Calculated properties

PBEsol ΔSCF on r2SCAN geometries predicts that a defect pair of a germanium-on-indium substitution and a nitrogen-on-oxygen substitution in bixbyite In2O3 (Ia-3) (charge 0, on the In site with 6 O at 2.18 Å, atom: In with 1 N at 2.15 Å and 5 O at 2.15 to 2.26 Å, 2.1 Å from the defect) (remark: such values missed their lab check, which had only other elements) has an In 3d core-level shift relative to the same site in the perfect crystal of -0.24 eV and an In 3d binding energy minus its site-averaged value in the defect-free lattice of -0.23 eV.
HSE06 ΔSCF on r2SCAN geometries predicts that an In atom (neighbours O at 2.10, 2.14, 2.15, 2.20, 2.24 and 2.42 Å; nearest metal In at 3.15 Å; 2.69 Å from the defect) at interstitial H (charge +1; as a hydroxyl; nearest metals In at 2.6 Å, In at 2.7 Å, Zn at 3.0 Å, Zn at 3.6 Å and Zn at 3.8 Å) in InGaZnO4 (amorphous, low density, 4.75 g/cm³) (remark: not checked against measurements; a learned potential made the glass; without the cell's charged background, about 0.2 eV higher per unit of positive charge) has an In 3d BE shift vs. mean In BE of the defect-free film of 0.35 eV.
r2SCAN ΔSCF gives an In atom (with a share of the trapped electrons; neighbours O at 2.17, 2.24, 2.39 and 2.42 Å; nearest metal In at 3.04 Å; 3.83 Å from the defect) at interstitial H (charge -1; as a hydroxyl; nearest metals Ga at 2.4 Å, In at 2.6 Å, In at 2.7 Å, In at 2.8 Å and In at 3.2 Å) in amorphous In-Ga-Zn oxide (In:Ga:Zn = 4:1:1) (remark: not checked against measurements; a learned potential made the glass; metals trap two of the electrons, and in HSE06 such forms are almost never as stable as charge +1; includes a lasting rearrangement of the glass; without the cell's charged background, about 0.2 eV higher per unit of positive charge) an In 3d BE shift vs. mean In BE of the defect-free film of -0.22 eV.
LAK ΔSCF on r2SCAN geometries predicts that an In atom (neighbours O at 2.13, 2.19, 2.20, 2.23 and 2.26 Å; H at 1.92 Å; nearest metal In at 3.22 Å; 1.92 Å from the defect) at an O vacancy holding one H (charge +1; as H on metal; the missing O was bonded to 2 In, 1 Ga and 1 Zn; nearest metals In at 2.1 Å, Zn at 2.2 Å, In at 2.2 Å, Ga at 2.4 Å and In at 3.6 Å) in amorphous mixed oxide of indium, gallium and zinc in the atomic proportions 10:1:1 (remark: not checked against measurements; a learned potential made the glass; without the cell's charged background, about 0.2 eV higher per unit of positive charge) has an In 3d BE shift vs. mean In BE of the defect-free film of 0.30 eV.
r2SCAN ΔSCF gives a defect pair of an indium-on-zinc substitution and a magnesium-on-zinc substitution in wurtzite ZnO (P63mc) (charge +1, atom: In with 4 O at 2.06 to 2.07 Å, part of the defect) (remark: such values missed their lab check, which had only other elements) an In 3d XPS chemical shift vs. In on the Zn site (q = +1) of 0.01 eV, an initial-state In 3d binding-energy shift with respect to the In_Zn defect with charge +1 of 0.00 eV and an In 3d XPS shift due to final-state effects (referenced to indium substituting for zinc in the +1 charge state) of 0.01 eV.
r2SCAN ΔSCF gives an In atom (neighbours O at 2.10, 2.13, 2.14, 2.28 and 2.37 Å; H at 1.91 Å; nearest metal Ga at 3.04 Å; 1.91 Å from the defect) at an O vacancy holding one H (charge -1; as H on metal; the missing O was bonded to 3 In and 1 Zn; nearest metals In at 2.2 Å, In at 2.2 Å, Zn at 2.3 Å, In at 2.3 Å and Ga at 3.2 Å) in amorphous mixed oxide of indium, gallium and zinc in the atomic proportions 4:2:3 (remark: not checked against measurements; a learned potential made the glass; it may ionize in a larger cell; metals trap two of the electrons, and in HSE06 such forms are almost never as stable as charge +1; without the cell's charged background, about 0.2 eV higher per unit of positive charge) an In 3d BE shift vs. mean In BE of the defect-free film of 0.19 eV.
HSE06 ΔSCF on r2SCAN geometries predicts that an In atom (neighbours O at 2.09, 2.14, 2.17, 2.20 and 2.39 Å; nearest metal Ga at 3.08 Å; 3.12 Å from the defect) at interstitial H (charge +1; as a hydroxyl; nearest metals Ga at 2.5 Å, Ga at 2.5 Å, In at 2.6 Å, Ga at 2.7 Å and In at 3.1 Å) in amorphous In-Ga-Zn oxide (In:Ga:Zn = 2:2:1) (remark: not checked against measurements; a learned potential made the glass; without the cell's charged background, about 0.2 eV higher per unit of positive charge) has an In 3d BE shift vs. mean In BE of the defect-free film of 0.75 eV.
HSE06 ΔSCF on r2SCAN geometries gives an In atom (neighbours O at 2.10, 2.18, 2.26 and 2.28 Å; H at 1.73 Å; nearest metal Zn at 3.05 Å; 1.73 Å from the defect) at an O vacancy holding two H (charge 0; as two H on metals; the missing O was bonded to 1 In, 1 Ga and 2 Zn; nearest metals Zn at 2.0 Å, Zn at 2.0 Å, Ga at 2.5 Å, In at 2.8 Å and Zn at 3.1 Å) in amorphous In-Ga-Zn oxide (In:Ga:Zn = 2:1:2) (remark: not checked against measurements; a learned potential made the glass; includes a lasting rearrangement of the glass) an In 3d BE shift vs. mean In BE of the defect-free film of -0.06 eV.
LAK ΔSCF on r2SCAN geometries gives an In atom (with a share of the trapped electrons; neighbours O at 2.12, 2.12, 2.13 and 2.58 Å; nearest metal In at 2.73 Å; 4.97 Å from the defect) at interstitial H (charge -1; as a hydroxyl; nearest metals In at 2.7 Å, In at 2.8 Å, In at 2.9 Å, Ga at 2.9 Å and Ga at 2.9 Å) in amorphous mixed oxide of indium, gallium and zinc in the atomic proportions 2:1:1 (remark: not checked against measurements; a learned potential made the glass; metals trap two of the electrons, and in HSE06 such forms are almost never as stable as charge +1; includes a lasting rearrangement of the glass; without the cell's charged background, about 0.2 eV higher per unit of positive charge) an In 3d BE shift vs. mean In BE of the defect-free film of -0.41 eV.
r2SCAN ΔSCF gives an In atom (with a share of the trapped electrons; neighbours O at 2.20, 2.30 and 2.45 Å; nearest metal Ga at 3.03 Å; 2.65 Å from the defect) at interstitial H (charge -1; as a hydroxyl; nearest metals Zn at 2.4 Å, In at 2.7 Å, In at 2.8 Å, Ga at 2.8 Å and Ga at 3.0 Å) in amorphous mixed oxide of indium, gallium and zinc in the atomic proportions 1:3:2 (remark: not checked against measurements; a learned potential made the glass; it may ionize in a larger cell; metals trap two of the electrons, and in HSE06 such forms are almost never as stable as charge +1; without the cell's charged background, about 0.2 eV higher per unit of positive charge) an In 3d BE shift vs. mean In BE of the defect-free film of -0.66 eV.
HSE06 ΔSCF on r2SCAN geometries gives an In atom (neighbours O at 2.08, 2.11, 2.13, 2.17, 2.21 and 2.27 Å; nearest metal Ga at 2.89 Å) in amorphous mixed oxide of indium, gallium and zinc in the atomic proportions 1:1:2 (quenched sample no. 1, free of defects) (remark: not checked against measurements; a learned potential made the glass) an In 3d BE shift vs. mean In BE of the defect-free film of -0.62 eV.
LAK ΔSCF on r2SCAN geometries gives an In atom (with a share of the trapped electrons; neighbours O at 2.23, 2.34, 2.36 and 2.60 Å; nearest metal In at 3.09 Å; 1.5 Å from the defect) at an O vacancy holding one H (charge -1; as H on metal; the missing O was bonded to 3 In; nearest metals In at 1.5 Å, In at 2.2 Å, Ga at 2.5 Å, In at 2.7 Å and In at 3.5 Å) in amorphous mixed oxide of indium, gallium and zinc in the atomic proportions 3:1:2 (remark: not checked against measurements; a learned potential made the glass; it may ionize in a larger cell; metals trap two of the electrons, and in HSE06 such forms are almost never as stable as charge +1; includes a lasting rearrangement of the glass; without the cell's charged background, about 0.2 eV higher per unit of positive charge) an In 3d BE shift vs. mean In BE of the defect-free film of -0.26 eV.
HSE06 ΔSCF gives an In atom (bonded to 5 O at 2.04 to 2.47 Å and 1 F at 2.19 Å; bonded to the added F; at the interface) at an O vacancy with added 2 F (charge 0; 2.0 Å into the amorphous InGaZnO4 from the interface) in a stack of amorphous SiO2 on amorphous InGaZnO4 (model 2) (remark: atoms' shifts narrowly missed their lab check; one small model of the interface) a defect-induced shift in the In 3d binding energy of the same atom of 0.51 eV.
LAK ΔSCF on r2SCAN geometries gives the metal atom (of those within 4 Å) whose 1s level changes most at an O vacancy (charge +2) in amorphous In-Zn-O with In:Zn = 2:1 (remark: not checked against measurements; a learned potential made the glass; without the cell's charged background, about 0.2 eV higher per unit of positive charge; some sites include a lasting rearrangement of the glass) a mean shift in In 3d core-electron binding energy (ΔCEBE) across 5 sites where the atom is indium, measured from that element's average in the defect-free film of 0.33 eV, an In 3d CLS (min. of 5 In sites, site BE minus average In BE in the defect-free film) of 0.15 eV and a shift in In 3d core-electron binding energy (ΔCEBE) from the In average of the film without defects, maximum of 5 indium sites of 0.42 eV.